Simulation summary

ordered AgAlTe₀.₅Se₁.₅ (space group C2) / r²SCAN+rVV10 / volumetric mass density 5.13 g/cm³ / energy above the convex hull of competing phases 29 meV per atom / cohesive energy 3.68 eV atom⁻¹
ScZr3 (space group Pm-3m) / r²SCAN+rVV10 / volumetric mass density 5.71 g/cm³ / energy above the convex hull of competing phases 81 meV per atom / cohesive energy 5.47 eV atom⁻¹ / density of states at the Fermi energy 1.48 per eV per atom
Ti₆Ga₂N (space group P3̄m1) / r2SCAN / volumetric mass density 5.50 g/cm³ / energy above the convex hull of competing phases 27 meV per atom / cohesive energy 5.07 eV atom⁻¹ / density of states at the Fermi energy 0.40 per eV per atom
BaErCuS₃ (space group Cmcm) / r²SCAN+rVV10 / volumetric mass density 5.74 g/cm³ / energy above the convex hull of competing phases -74 meV per atom
HoInTe2 (space group R-3m) / r²SCAN+rVV10 / volumetric mass density 6.76 g/cm³ / energy above the convex hull of competing phases 21 meV per atom / density of states at the Fermi energy 0.02 per eV per atom
Ag₈Cu₈Zn₈Sn₇TcSe₃₂ (space group C2) / r²SCAN+rVV10 / volumetric mass density 5.77 g/cm³ / energy above the convex hull of competing phases 55 meV per atom / cohesive energy 3.36 eV atom⁻¹ / density of states at the Fermi energy 0.02 per eV per atom
6H-SrIrO₃ (space group C2/c) / PBEsol / volumetric mass density 8.74 g/cm³ / energy above the convex hull of competing phases 32 meV per atom / density of states at the Fermi energy 0.51 per eV per atom
Sm2Ti2O7 (space group Fd-3m) / r2SCAN / volumetric mass density 6.31 g/cm³ / energy above the convex hull of competing phases 27 meV per atom
ZnAlSbTe (space group Pmm2) / r²SCAN+rVV10 / volumetric mass density 4.94 g/cm³ / energy above the convex hull of competing phases 45 meV per atom / cohesive energy 3.01 eV atom⁻¹
Co₄Zn (space group I4/m) / r2SCAN / volumetric mass density 8.78 g/cm³ / energy above the convex hull of competing phases 28 meV per atom / cohesive energy 4.07 eV atom⁻¹ / density of states at the Fermi energy 0.78 per eV per atom
silver perrhenate (space group I4₁/a) / r²SCAN+rVV10 / volumetric mass density 7.36 g/cm³ / energy above the convex hull of competing phases -151 meV per atom / cohesive energy 5.19 eV atom⁻¹; vs experimental value: density = 6.96 g/cm³
PbZr₄S₈ (space group R3̄m) / r²SCAN+rVV10 / volumetric mass density 4.31 g/cm³ / energy above the convex hull of competing phases 40 meV per atom / cohesive energy 5.58 eV atom⁻¹ / density of states at the Fermi energy 0.40 per eV per atom
Hf2V3Co (space group R-3m) / r2SCAN / volumetric mass density 10.20 g/cm³ / energy above the convex hull of competing phases -15 meV per atom / cohesive energy 5.40 eV atom⁻¹ / density of states at the Fermi energy 0.50 per eV per atom
Cu₅Si₂ (space group Cmcm) / r2SCAN / volumetric mass density 7.10 g/cm³ / energy above the convex hull of competing phases 117 meV per atom / cohesive energy 4.07 eV atom⁻¹ / density of states at the Fermi energy 0.33 per eV per atom
Fe(CH₆N₄S)₂(SCN)₂ (space group P1̄) / r²SCAN+rVV10 / volumetric mass density 1.94 g/cm³ / energy above the convex hull of competing phases 222 meV per atom / cohesive energy 4.06 eV atom⁻¹
α-CoSn₃ / r2SCAN / volumetric mass density 8.15 g/cm³ / energy above the convex hull of competing phases 93 meV per atom / cohesive energy 3.50 eV atom⁻¹ / density of states at the Fermi energy 0.33 per eV per atom
SrAu₂ (space group Imma) / r2SCAN / volumetric mass density 10.79 g/cm³ / energy above the convex hull of competing phases -57 meV per atom / cohesive energy 3.67 eV atom⁻¹ / density of states at the Fermi energy 0.28 per eV per atom
ordered AgIn₀.₉₃₇₅Ga₀.₀₆₂₅SeS (space group C2) / HSEsol / volumetric mass density 5.44 g/cm³ / energy above the convex hull of competing phases 6 meV per atom
TiMoN2 (space group P-6m2) / r2SCAN / volumetric mass density 7.35 g/cm³ / cohesive energy 6.05 eV atom⁻¹ / density of states at the Fermi energy 0.441 per eV per atom
Sc₄Sb₃ (space group I4̄3d) / r²SCAN+rVV10 / volumetric mass density 5.53 g/cm³ / energy above the convex hull of competing phases 13 meV per atom / cohesive energy 4.64 eV atom⁻¹ / density of states at the Fermi energy 0.38 per eV per atom
Hg₇Cd₂₄GeSe₃₂ (space group P4̄3m), non-spin-polarized / r²SCAN+rVV10 / volumetric mass density 6.07 g/cm³ / cohesive energy 2.57 eV atom⁻¹
Rh₄Ga₁₃ (space group C2/m) / r2SCAN / volumetric mass density 8.14 g/cm³ / energy above the convex hull of competing phases 58 meV per atom / cohesive energy 3.82 eV atom⁻¹ / density of states at the Fermi energy 0.26 per eV per atom
SrMg₉Zn₂ (space group I4₁/amd) / r2SCAN / volumetric mass density 2.63 g/cm³ / energy above the convex hull of competing phases -12 meV per atom / cohesive energy 1.77 eV atom⁻¹ / density of states at the Fermi energy 0.34 per eV per atom
Hf₄NbC₅ (space group I4/mmm) / r2SCAN / volumetric mass density 11.78 g/cm³ / energy above the convex hull of competing phases 11 meV per atom / cohesive energy 8.00 eV atom⁻¹ / density of states at the Fermi energy 0.20 per eV per atom
KSbSe₂ (space group P1̄) / r²SCAN+rVV10 / volumetric mass density 4.38 g/cm³ / energy above the convex hull of competing phases -19 meV per atom / cohesive energy 3.09 eV atom⁻¹
TaGa2 (space group Cmcm) / r2SCAN / volumetric mass density 11.08 g/cm³ / energy above the convex hull of competing phases 23 meV per atom / cohesive energy 4.78 eV atom⁻¹ / density of states at the Fermi energy 0.32 per eV per atom
Zn8Ge8Sb15O (space group C2) / HSEsol / volumetric mass density 5.77 g/cm³ / energy above the convex hull of competing phases 112 meV per atom
La16Pd31HgB32C16 (space group I-42m) / r2SCAN / volumetric mass density 8.01 g/cm³ / energy above the convex hull of competing phases 49 meV per atom / cohesive energy 5.87 eV atom⁻¹ / density of states at the Fermi energy 0.35 per eV per atom
defect chalcopyrite cadmium thioaluminate / r2SCAN / volumetric mass density 3.07 g/cm³ / energy above the convex hull of competing phases -41 meV per atom / cohesive energy 4.03 eV atom⁻¹; vs experimental value: density = 3.06 g/cm³ (thiogallate)
Sr₂InGe₃ (space group P3m1) / r2SCAN / volumetric mass density 5.17 g/cm³ / energy above the convex hull of competing phases 67 meV per atom / cohesive energy 3.46 eV atom⁻¹ / density of states at the Fermi energy 0.38 per eV per atom
La₂UTe₄ (space group I4̄2d) / r²SCAN+rVV10 / volumetric mass density 7.73 g/cm³ / energy above the convex hull of competing phases 25 meV per atom / cohesive energy 5.08 eV atom⁻¹ / density of states at the Fermi energy 0.64 per eV per atom
W6Fe6C (space group Fd-3m) / r2SCAN / volumetric mass density 14.40 g/cm³ / energy above the convex hull of competing phases 76 meV per atom / cohesive energy 6.37 eV atom⁻¹ / density of states at the Fermi energy 0.59 per eV per atom